{"compound": "ZrHfSr₂O₆", "space_group": "P4/mcc", "method": "DFT (PBEsol)", "average ε∞": 4.562}
{"compound": "CSi₃(112̄0) surface", "space_group": "R3m", "system": "d_slab = 5.1 Å", "method": "PBE+D3", "calculated energy gap [eV]": 0.00}
{"compound": "PbAl", "space_group": "P4/mmm", "method": "EAM (force field)", "volume [Å³/atom]": 24.6}
{"compound": "chromium thiobromide", "space_group": "Pmmn", "system": "neutral S-site vacancy, calculated in a cell of 36 atoms", "method": "DFT-LDA", "total spin moment ms of the cell [Bohr magnetons]": 38, "largest on-site spin moment [Bohr magnetons]": 3.415}
{"compound": "Mg4PdZn", "space_group": "C2/m", "system": "(100) surface, 10.1 Å film", "method": "DFT (PBE)", "D(E) averaged from about 0.2 eV below to about 0.2 eV above EF [states/eV per atom]": 0.346}
{"compound": "MoWTaS₆", "space_group": "Cm", "system": "2D form, layer count 2", "method": "r2SCAN+D3(BJ)", "mean nearest-neighbor separation [Å]": 2.409, "height difference Δz between the highest and lowest atoms [Å]": 9.185, "avg. interlayer spacing [Å]": 6.066}
{"compound": "Al3In5O12", "space_group": "P1", "method": "DFT (PBE)", "mass density [g/cm³]": 6.454, "mean nearest-neighbor separation [Å]": 1.978, "a [Å]": 5.225, "unit cell dimension b [Å]": 5.386, "cell length c [Å]": 7.747, "average distance from In to its 6 nearest neighbors [Å]": 2.243}
{"compound": "TiMoNH", "space_group": "R3m", "system": "(11-20) surface, 7.4 Å film", "method": "DFT (PBE)", "surface energy [J m-2]": 2.26}
{"compound": "dibismuth triselenide", "system": "neutral Se-site vacancy (3-fold site) in a sheet, calculated in a cell of 35 atoms", "method": "PBE+D3", "valence band maximum below the vacuum level [eV]": 5.39}
{"compound": "ordered Si₀.₃₇₅Ge₀.₆₂₅", "space_group": "P4̄3m", "method": "DFT (PBE)", "max. Γ phonon freq. (computed cell) [cm^-1]": 390.2, "ΔH_mix from the Fd3̄m end members Si and Ge [meV atom⁻¹]": 22.96}
{"compound": "rock-salt lead monoselenide(001) surface", "space_group": "Fm3̄m", "system": "d_slab = 12.4 Å", "method": "HSE06@PBE", "conduction band minimum below the vacuum level [eV]": 3.38, "experiment": "PbSe (Fm-3m): electron affinity = 4.2 eV"}
{"compound": "Zn₂Mg₂S₃Se", "space_group": "P3m1", "method": "WC", "volume [Å³/atom]": 22.2}
{"compound": "SnPt2Te6", "space_group": "P-3m1", "system": "neutral Pt-on-Te antisite (site 2 of 3), 36-atom cell, from the pure elements", "method": "PET-MAD-S 1.6 (machine-learned potential)", "E_form [eV]": 1.03}
{"compound": "ordered NiS₀.₅Se₀.₅", "space_group": "P4mm", "system": "2D form, layer count 3", "method": "rev-vdW-DF2", "D(E) averaged from about 0.2 eV below to about 0.2 eV above EF [states/eV per atom]": 1.204}
{"compound": "hexagonal diamond elemental silicon(112̄0) surface", "space_group": "P6₃/mmc", "system": "H-passivated thin film, t = 9.6 Å", "method": "DFT (PBEsol)", "slab thickness between the outermost non-H nuclei [Å]": 7.610, "closest contact distance among atoms other than hydrogen [Å]": 2.340}
{"compound": "GaHf(112̄0) surface", "space_group": "P6̄m2", "system": "d_slab = 9.4 Å", "method": "DFT (PBEsol)", "vacuum work function [eV]": 3.25}
{"compound": "Ga2AlSb3", "space_group": "I-4m2", "system": "(100) surface, 8.8 Å film", "method": "GLLB-SC", "calculated minimum direct band gap [eV]": 1.205}
{"compound": "ordered Cd₀.₇₅Hg₀.₂₅Te", "space_group": "P4̄3m", "method": "DFT (PBEsol)", "Hill shear modulus [GPa]": 14.09, "Hill Young's modulus EH [GPa]": 37.97, "mixing energy relative to HgTe and CdTe in the F4̄3m structure [meV atom⁻¹]": 3.382, "ν (Hill average)": 0.348, "longitudinal wave speed cL in a polycrystal [km s⁻¹]": 3.081, "vt (polycrystal) [km s⁻¹]": 1.489}
{"compound": "CdPbSeTe(112̄0) surface", "space_group": "R3m", "system": "d_slab = 6.4 Å", "method": "r2SCAN+rVV10", "remark": "doubtful: it includes the strain energy of another functional's geometry", "surface energy [J m-2]": 0.41}
{"compound": "PdAg₃", "space_group": "Pm3̄m", "method": "DFT-LDA", "volume [Å³/atom]": 15.5}
{"compound": "ZrTa", "space_group": "Cmmm", "system": "(010) surface, 9.5 Å film", "method": "r2SCAN+D3(BJ)-ATM+SOC", "remark": "doubtful", "DOS at EF [states/eV per atom]": 1.435}
{"compound": "SnBa₂(010) surface", "space_group": "Pnma", "system": "d_slab = 8.3 Å", "method": "DFT (PBEsol)", "vacuum work function [eV]": 2.73}
{"compound": "vanadium disilicide", "system": "(0001)-oriented slab, approx. thickness 8 Å, Nb instead of the outermost V", "method": "DFT-LDA", "vacuum work function [eV]": 3.95}
{"compound": "Ga₃P₂As(112̄0) surface", "space_group": "P3m1", "system": "d_slab = 3.9 Å", "method": "DFT (PBEsol)", "valence band maximum below the vacuum level [eV]": 5.45}
{"compound": "AlSc₅N₆(100) surface", "space_group": "C2/m", "system": "d_slab = 14.2 Å", "method": "PW91", "remark": "doubtful: it includes the strain energy of another functional's geometry", "surface energy [J m-2]": 2.60}
{"compound": "ZnPbO₂", "space_group": "P4mm", "system": "2D form, layer count 2", "method": "DFT-LDA", "CBM effective mass [m_e]": 0.34}
{"compound": "MoTi₃N₂", "space_group": "Imm2", "method": "PET-MAD-S 1.6 (machine-learned potential)", "lowest zone-centre optic mode frequency (negative when imaginary) [cm^-1]": 176.8}
{"compound": "PbSnSeTe", "space_group": "P4/nmm", "system": "neutral Cu interstitial, supercell size: 32 atoms, reference: pure elements", "method": "rev-vdW-DF2", "remark": "doubtful", "E_form [eV]": 0.86}
{"compound": "InCuAu₂", "space_group": "P4/mmm", "system": "with +1% equibiaxial strain applied parallel to (001)", "method": "DFT (PBE)", "D(E) averaged from about 0.4 eV below to about 0.4 eV above EF [states/eV per atom]": 0.300}
{"compound": "Al4P2AsSb", "space_group": "R3m", "system": "(11-20) surface, 8.0 Å film", "method": "DFT (PBEsol)", "surface energy [J m-2]": 0.72}
{"compound": "Ni₂CoFe₃", "space_group": "C2/m", "method": "SevenNet-0 (machine-learned potential)", "remark": "without LO-TO splitting", "highest phonon wavenumber at q = 0 (without LO–TO splitting) [cm^-1]": 267}
{"compound": "Na₅Rb₆CsO₁₂", "space_group": "Pmm2", "method": "MACE-MPA-0 (machine-learned potential)", "max. Γ phonon freq. (computed cell) [cm^-1]": 813.5}